First-principles data

| Crystal | Space group | System | Functional | Result | lab value |
|---|---|---|---|---|---|
| Fe5Ga | Cmmm | - | DFT (r2SCAN) | formation energy -0.07 eV/atom | - |
| KBaScMoO6 (21-30) | P6_3mc | - | DFT (r2SCAN) | surface energy 0.61 J/m2 | - |
| Gd5Bi3O12 | Im-3m | - | DFT (r2SCAN) | formation energy -2.78 eV/atom | - |
| BeSiAs2 | P-4m2 | - | hybrid DFT (HSE06) | theoretical least direct gap 1.59 eV; theoretical band gap with spin-orbit coupling 1.20 eV; density 4.13 g/cm³; energy above competing phases 7 meV/atom | - |
| Sc3Ir | Pnma | elements: metals | DFT (r2SCAN) | energy of the cheapest swap of two unlike atoms 2.69 eV | - |
| Cd5Ga6O14 | Cmc2_1 | - | DFT (r2SCAN) | volume 13.2 Å³/atom | - |
| CoPt2 | R-3m | - | DFT (r2SCAN) | density 17.49 g/cm³; energy above competing phases 53 meV/atom; cohesive energy 5.46 eV/atom; states at Fermi level 0.81 per eV per atom | - |
| TaTe2 (tantalum(IV) telluride) | P2_1/m | - | r2SCAN+D4 | magnetic moment 0.00 μB/atom | - |
| K4SnSe4 | P-42_1c | - | hybrid DFT (HSE06) | theoretical band gap 2.85 eV | - |
| As2Se3 | P21212 | - | hybrid DFT (HSE06) | theoretical band gap 1.79 eV | As2Se3 (amorphous): optical gap 1.73 eV (optical absorption and reflectivity) |
| Zr3CS4 | R-3m | - | DFT (r2SCAN) | magnetic moment 0.00 μB/atom | - |
| Eu3GaO (10-1) | P2_1/m | - | RPBE | adsorption energy of whole N2 in RPBE -1.12 eV | - |